{"compound": "TaSnS2Se2", "space_group": "Pm", "system": "sheet, 1 layer", "method": "DFT (PBEsol)", "D(E) averaged from about 0.2 eV below to about 0.2 eV above EF [states/eV per atom]": 0.419}
{"compound": "delafossite PdCoO2", "space_group": "R-3m", "system": "(11-20) surface, 5.7 Å film", "method": "DFT (PBE)", "D(E) averaged from about 0.2 eV below to about 0.2 eV above EF [states/eV per atom]": 0.675}
{"compound": "L12 AuAg3(111) surface", "space_group": "Pm-3m, cubic", "system": "film 9.4 angstroms in thickness", "method": "DFT (PBE)", "remark": "doubtful", "D(E) averaged from about 0.2 eV below to about 0.2 eV above EF [states/eV per atom]": 0.198}
{"compound": "PtZrSi2(010) surface", "space_group": "Pmn2_1, orthorhombic", "system": "film 11.5 angstroms in thickness", "method": "DFT (PBEsol)", "D(E) averaged from about 0.2 eV below to about 0.2 eV above EF [states/eV per atom]": 0.474}
{"compound": "IrLaP(110) surface", "space_group": "I4_1md, tetragonal", "system": "film 8.7 angstroms in thickness", "method": "optB88-vdW", "D(E) averaged from about 0.2 eV below to about 0.2 eV above EF [states/eV per atom]": 0.530}
{"compound": "Nb2C(11-20) surface", "space_group": "P-3m1, trigonal", "system": "film 4.7 angstroms in thickness", "method": "DFT (PBEsol)", "D(E) averaged from about 0.2 eV below to about 0.2 eV above EF [states/eV per atom]": 0.845}
{"compound": "Al6CuNi2Pt", "space_group": "P3m1, trigonal", "method": "DFT (r2SCAN)", "D(E) averaged from about 0.2 eV below to about 0.2 eV above EF [states/eV per atom]": 0.202}
{"compound": "WGe2", "space_group": "I4/mmm", "system": "(001) surface, 4.1 Å film", "method": "DFT (PBE)", "D(E) averaged from about 0.2 eV below to about 0.2 eV above EF [states/eV per atom]": 1.197}
{"compound": "orthorhombic Cu2GeSe3", "space_group": "Imm2", "system": "(100) surface, 6.0 Å film", "method": "DFT (PBEsol)", "D(E) averaged from about 0.2 eV below to about 0.2 eV above EF [states/eV per atom]": 0.399}
{"compound": "V3S4(0001) surface", "space_group": "P6_3/m, hexagonal", "system": "film 8.0 angstroms in thickness", "method": "vdW-DF", "D(E) averaged from about 0.2 eV below to about 0.2 eV above EF [states/eV per atom]": 0.929}
{"compound": "Sn4CuPd3(10-10) surface", "space_group": "P-3m1, trigonal", "system": "film 7.1 angstroms in thickness", "method": "r²SCAN+D3(BJ)-ATM", "remark": "doubtful", "D(E) averaged from about 0.2 eV below to about 0.2 eV above EF [states/eV per atom]": 0.444}
{"compound": "Fe3Re", "system": "thin (0001)-oriented layer, ~10 Å thick ({0001} of the parent hexagonal lattice), outermost Fe replaced by Ru", "method": "DFT (r2SCAN)", "remark": "doubtful", "D(E) averaged from about 0.2 eV below to about 0.2 eV above EF [states/eV per atom]": 0.959}
{"compound": "L12 Ag3Mg(111) surface", "system": "film 7.1 angstroms in thickness", "method": "r²SCAN+D4", "D(E) averaged from about 0.2 eV below to about 0.2 eV above EF [states/eV per atom]": 0.447}
{"compound": "ThCr2Si2-type Ir2LaSi2(100) surface", "system": "film 8.3 angstroms in thickness", "method": "DFT (r2SCAN)", "D(E) averaged from about 0.2 eV below to about 0.2 eV above EF [states/eV per atom]": 0.386}
{"compound": "Au(111) surface", "system": "film 9.4 angstroms in thickness", "method": "WC+SOC", "D(E) averaged from about 0.2 eV below to about 0.2 eV above EF [states/eV per atom]": 0.323}
{"compound": "Ni4GeSi", "space_group": "Pmn21", "system": "(100) surface, 5.6 Å film", "method": "DFT (LDA)", "D(E) averaged from about 0.2 eV below to about 0.2 eV above EF [states/eV per atom]": 0.637}
{"compound": "Mo2WTaS8", "space_group": "Cm, monoclinic", "system": "two-dimensional crystal, layer number N = 1", "method": "rev-vdW-DF2", "D(E) averaged from about 0.2 eV below to about 0.2 eV above EF [states/eV per atom]": 0.299}
{"compound": "beta-Sn", "method": "revPBE", "D(E) averaged from about 0.2 eV below to about 0.2 eV above EF [states/eV per atom]": 0.498, "mean Fermi speed [10⁵ m/s]": 12.41}
{"compound": "Ga-I(010) surface", "system": "film 15.5 angstroms in thickness", "method": "PBE+D3(BJ)", "remark": "doubtful", "D(E) averaged from about 0.2 eV below to about 0.2 eV above EF [states/eV per atom]": 0.502}
{"compound": "PbGaIr2", "space_group": "P-6m2, hexagonal", "method": "PW91", "remark": "doubtful", "D(E) averaged from about 0.2 eV below to about 0.2 eV above EF [states/eV per atom]": 0.433}
{"compound": "rock-salt HfC", "space_group": "Fm-3m", "system": "(001) surface, 18.6 Å film", "method": "DFT (PBE)", "D(E) averaged from about 0.2 eV below to about 0.2 eV above EF [states/eV per atom]": 0.126}
{"compound": "WMoN2", "space_group": "P-3m1", "system": "(10-10) surface, 4.9 Å film", "method": "DFT (LDA)", "remark": "doubtful", "D(E) averaged from about 0.2 eV below to about 0.2 eV above EF [states/eV per atom]": 0.441}
{"compound": "MgLa3(111) surface", "space_group": "Pm-3m, cubic", "system": "film 14.5 angstroms in thickness", "method": "DFT (PBE)", "remark": "doubtful", "D(E) averaged from about 0.2 eV below to about 0.2 eV above EF [states/eV per atom]": 1.418}
{"compound": "CoFeSeTe", "space_group": "Pmm2, orthorhombic", "system": "two-dimensional crystal, 2 monolayers", "method": "DFT (LDA)", "remark": "doubtful", "D(E) averaged from about 0.2 eV below to about 0.2 eV above EF [states/eV per atom]": 0.554}